The Na_{B} defect in boron nitride [F-43m] (net charge -2 per defect, number density 1 x 10^20/cm^3, scattering by free charge carriers excluded) was studied in PBEsol (partly with r2SCAN force constants) + T-matrix and Boltzmann transport (remark: the same calculation in r2SCAN missed its lab check on dopants that give free carriers; the defect's scattering is probably a little low), where its mean phonon-defect scattering rate from the force-constant change alone (3 THz) equals 0.43 ns⁻¹, its mean phonon-defect scattering rate from the force-constant change alone (4 THz) equals 1.5 ns⁻¹, its mean phonon-defect scattering rate from the force-constant change alone (6 THz) equals 13 ns⁻¹, its mean phonon-defect scattering rate from the force-constant change alone (8 THz) equals 150 ns⁻¹, its mean phonon-defect scattering rate from the force-constant change alone (12 THz) equals 170 ns⁻¹ and its mean phonon-defect scattering rate from the force-constant change alone (16 THz) equals 130 ns⁻¹.
Within r2SCAN + T-matrix and Boltzmann transport, the Te_{C} defect in 3C-silicon carbide [F-43m] (charge state +1, 1 unpaired electron, free-carrier scattering neglected, defect concentration 1 × 10²⁰ cm⁻³) (remark: this method missed its lab check on dopants that give free carriers; the defect's scattering is probably a little low; leaves out scattering by the defect's spin or reorientation) is found to have a mean phonon-defect scattering rate from the force-constant change alone (2 THz) of 0.078 ns⁻¹, a mean phonon-defect scattering rate from the force-constant change alone (3 THz) of 0.47 ns⁻¹, a mean phonon-defect scattering rate from the force-constant change alone (4 THz) of 1.9 ns⁻¹, a mean phonon-defect scattering rate from the force-constant change alone (6 THz) of 28 ns⁻¹, a mean phonon-defect scattering rate from the force-constant change alone (8 THz) of 160 ns⁻¹ and a mean phonon-defect scattering rate from the force-constant change alone (12 THz) of 96 ns⁻¹.
Within PBEsol (partly with r2SCAN force constants) + T-matrix and Boltzmann transport, the Zr_{Ge} defect in zinc blende GeSi (ordered configuration, 1×10²⁰ cm⁻³ neutral defects, Zr displaced from the lattice site on relaxation) (remark: the same calculation in r2SCAN missed its lab check; from a small supercell, whose images affect the defect strongly; the real, disordered material conducts heat much less well) is found to have a mean phonon-defect scattering rate from the force-constant change alone (0.5 THz) of 0.056 ns⁻¹, a mean phonon-defect scattering rate from the force-constant change alone (1 THz) of 1.0 ns⁻¹, a mean phonon-defect scattering rate from the force-constant change alone (1.5 THz) of 7.1 ns⁻¹, a mean phonon-defect scattering rate from the force-constant change alone (2 THz) of 78 ns⁻¹, a mean phonon-defect scattering rate from the force-constant change alone (3 THz) of 86 ns⁻¹ and a mean phonon-defect scattering rate from the force-constant change alone (4 THz) of 72 ns⁻¹.
The Si_{Zn} defect in zinc(II) oxide (net charge +2 per defect, number density 1 x 10^20/cm^3, scattering by free charge carriers excluded) was studied in HSE06 (partly with r2SCAN force constants) + T-matrix and Boltzmann transport (remark: the same calculation in r2SCAN missed its lab check on dopants that give free carriers; the defect's scattering is probably a little low), where its mean phonon-defect scattering rate from the force-constant change alone (1.5 THz) equals 1.3 ns⁻¹, its mean phonon-defect scattering rate from the force-constant change alone (2 THz) equals 4.7 ns⁻¹, its mean phonon-defect scattering rate from the force-constant change alone (3 THz) equals 72 ns⁻¹ and its mean phonon-defect scattering rate from the force-constant change alone (4 THz) equals 87 ns⁻¹.
Within PBEsol (partly with r2SCAN force constants) + T-matrix and Boltzmann transport, the Cr_{Al} defect in aluminum nitride (charge state +1, 2 unpaired electrons, free-carrier scattering neglected, defect concentration 1 × 10²⁰ cm⁻³) (remark: the same calculation in r2SCAN missed its lab check on dopants that give free carriers; the defect's scattering is probably a little low; leaves out scattering by the defect's spin or reorientation) is found to have a mean phonon-defect scattering rate from the force-constant change alone (2 THz) of 0.12 ns⁻¹, a mean phonon-defect scattering rate from the force-constant change alone (3 THz) of 0.61 ns⁻¹, a mean phonon-defect scattering rate from the force-constant change alone (4 THz) of 1.9 ns⁻¹, a mean phonon-defect scattering rate from the force-constant change alone (6 THz) of 17 ns⁻¹, a mean phonon-defect scattering rate from the force-constant change alone (8 THz) of 30 ns⁻¹ and a mean phonon-defect scattering rate from the force-constant change alone (12 THz) of 29 ns⁻¹.
Within PBEsol (partly with r2SCAN force constants) + T-matrix and Boltzmann transport, the Cu_{In} defect in indium(III) phosphide (net charge -2 per defect, number density 1 x 10^20/cm^3, scattering by free charge carriers excluded) (remark: the same calculation in r2SCAN missed its lab check on dopants that give free carriers; the defect's scattering is probably a little low; the change in the bonds probably reaches beyond the atoms calculated) is found to have a mean phonon-defect scattering rate from the force-constant change alone (0.5 THz) of 0.013 ns⁻¹, a mean phonon-defect scattering rate from the force-constant change alone (1 THz) of 0.46 ns⁻¹, a mean phonon-defect scattering rate from the force-constant change alone (1.5 THz) of 5.3 ns⁻¹, a mean phonon-defect scattering rate from the force-constant change alone (2 THz) of 32 ns⁻¹ and a mean phonon-defect scattering rate from the force-constant change alone (3 THz) of 2.9 ns⁻¹.
Within HSE06 (partly with r2SCAN force constants) + T-matrix and Boltzmann transport, the Al_{Ga} defect in gallium(III) nitride (charge q = 0, n_def = 1×10²⁰ cm⁻³) (remark: the same calculation in r2SCAN missed its lab check) is found to have a mean phonon-defect scattering rate from the force-constant change alone (1 THz) of 0.00056 ns⁻¹, a mean phonon-defect scattering rate from the force-constant change alone (1.5 THz) of 0.0029 ns⁻¹, a mean phonon-defect scattering rate from the force-constant change alone (2 THz) of 0.010 ns⁻¹, a mean phonon-defect scattering rate from the force-constant change alone (3 THz) of 0.074 ns⁻¹, a mean phonon-defect scattering rate from the force-constant change alone (4 THz) of 0.53 ns⁻¹ and a mean phonon-defect scattering rate from the force-constant change alone (6 THz) of 4.8 ns⁻¹.
The Sb_{P} defect in zinc blende boron phosphide [F-43m] (charge q = 0, n_def = 1×10²⁰ cm⁻³) was studied in HSE06 (partly with r2SCAN force constants) + T-matrix and Boltzmann transport (remark: the same calculation in r2SCAN missed its lab check), where its mean phonon-defect scattering rate from the force-constant change alone (1.5 THz) equals 0.0032 ns⁻¹, its mean phonon-defect scattering rate from the force-constant change alone (2 THz) equals 0.010 ns⁻¹, its mean phonon-defect scattering rate from the force-constant change alone (3 THz) equals 0.057 ns⁻¹, its mean phonon-defect scattering rate from the force-constant change alone (4 THz) equals 0.24 ns⁻¹, its mean phonon-defect scattering rate from the force-constant change alone (6 THz) equals 3.5 ns⁻¹ and its mean phonon-defect scattering rate from the force-constant change alone (8 THz) equals 22 ns⁻¹.
Sc on In's site in bixbyite In2O3 [Ia-3] (C2-symmetric In site, neutral, 1e20 defects/cm³) was studied in HSE06 (partly with r2SCAN force constants) + T-matrix and Boltzmann transport (remark: the same calculation in r2SCAN missed its lab check), where its mean phonon-defect scattering rate from the force-constant change alone (0.5 THz) equals 0.00030 ns⁻¹, its mean phonon-defect scattering rate from the force-constant change alone (1 THz) equals 0.0072 ns⁻¹, its mean phonon-defect scattering rate from the force-constant change alone (1.5 THz) equals 0.050 ns⁻¹, its mean phonon-defect scattering rate from the force-constant change alone (2 THz) equals 0.21 ns⁻¹, its mean phonon-defect scattering rate from the force-constant change alone (3 THz) equals 1.5 ns⁻¹ and its mean phonon-defect scattering rate from the force-constant change alone (4 THz) equals 2.9 ns⁻¹.
The Mg_{i} defect in zinc blende boron arsenide (net charge +2 per defect, number density 1 x 10^20/cm^3, scattering by free charge carriers excluded) was studied in PBEsol (partly with r2SCAN force constants) + T-matrix and Boltzmann transport (remark: the same calculation in r2SCAN missed its lab check on dopants that give free carriers; from a small supercell, whose images affect the defect strongly), where its mean phonon-defect scattering rate from the force-constant change alone (1.5 THz) equals 0.12 ns⁻¹, its mean phonon-defect scattering rate from the force-constant change alone (2 THz) equals 0.41 ns⁻¹, its mean phonon-defect scattering rate from the force-constant change alone (3 THz) equals 2.8 ns⁻¹, its mean phonon-defect scattering rate from the force-constant change alone (4 THz) equals 21 ns⁻¹, its mean phonon-defect scattering rate from the force-constant change alone (6 THz) equals 100 ns⁻¹ and its mean phonon-defect scattering rate from the force-constant change alone (8 THz) equals 73 ns⁻¹.
The C_{O} defect in magnesia (charge state +4, off-site C (interstitial–vacancy-like), free-carrier scattering neglected, defect concentration 1×10²⁰ cm⁻³) was studied in HSE06 (partly with r2SCAN force constants) + T-matrix and Boltzmann transport (remark: the same calculation in r2SCAN missed its lab check on dopants that give free carriers; the defect's scattering is probably a little low), where its mean phonon-defect scattering rate from the force-constant change alone (2 THz) equals 13 ns⁻¹, its mean phonon-defect scattering rate from the force-constant change alone (3 THz) equals 58 ns⁻¹, its mean phonon-defect scattering rate from the force-constant change alone (4 THz) equals 250 ns⁻¹, its mean phonon-defect scattering rate from the force-constant change alone (6 THz) equals 250 ns⁻¹, its mean phonon-defect scattering rate from the force-constant change alone (8 THz) equals 320 ns⁻¹ and its mean phonon-defect scattering rate from the force-constant change alone (12 THz) equals 340 ns⁻¹.
The Mn_{Al} defect in α-aluminum oxide (charge state +1, 3 unpaired electrons, free-carrier scattering neglected, defect concentration 1 × 10²⁰ cm⁻³) was studied in HSE06 (partly with r2SCAN force constants) + T-matrix and Boltzmann transport (remark: the same calculation in r2SCAN missed its lab check on dopants that give free carriers; the defect's scattering is probably a little low; leaves out scattering by the defect's spin or reorientation), where its mean phonon-defect scattering rate from the force-constant change alone (2 THz) equals 0.068 ns⁻¹, its mean phonon-defect scattering rate from the force-constant change alone (3 THz) equals 0.41 ns⁻¹, its mean phonon-defect scattering rate from the force-constant change alone (4 THz) equals 1.4 ns⁻¹, its mean phonon-defect scattering rate from the force-constant change alone (6 THz) equals 8.1 ns⁻¹, its mean phonon-defect scattering rate from the force-constant change alone (8 THz) equals 24 ns⁻¹ and its mean phonon-defect scattering rate from the force-constant change alone (12 THz) equals 63 ns⁻¹.